Simulation summary

## gas-phase reaction Zr(MeCp)(NH2)3 → Zr(MeCp)(NH2)2 + NH2
PBE0-D3(BJ) results
interatomic distance from zirconium to the nitrogen atom of the leaving ligand in the reactant: 2.056 angstrom
sum of Wiberg-Mayer bond orders to the leaving ligand: 1.02
inverse compliance constant of the breaking bond: 280 N/m
Σq_Bader over the atoms of the leaving ligand, reactant state: -0.62 e
vertical bond dissociation energy, electronic energy only: 436 kJ mol⁻¹

## bare (0001) face of low quartz (SiO2) terminated by siloxane groups, reaction H2O → OH* + H* (dissociative adsorption), 1.44 nm² surface cell
r2SCAN+rVV10 results
remark: not checked against measurements
adsorption energy prior to reaction (negative values indicate binding): -0.21 eV
reaction energy (from the separated reactants to the product, at the best site found): 1.48 eV

## electron-impact dissociative attachment of CH2=CHCN gas producing CHCHCN + H⁻, parent molecule: acrylonitrile
ωB97M-V//ωB97X-D3(BJ) results
remark: not checked against measurements
thermochemical threshold at 0 K: 4.08 eV

## clean C54-TiSi2(001), reaction Mo(cht)(CO)3 → C10H7MoO3* + H* (by C-H scission; Mo(cht)(CO)3 = tricarbonyl(cycloheptatriene)molybdenum), 1.57 nm² surface unit cell
optB88-vdW//r2SCAN+rVV10 results
remark: not checked against measurements; other bonds change too; the slab has a lower form
reaction energy before product desorption, relative to the separated reactants: -2.11 eV